Computed values

## monoclinic Cu₈Au₃ [C2/m, #12]
r2SCAN meta-GGA results
calculated band gap with SOC: 0.00 eV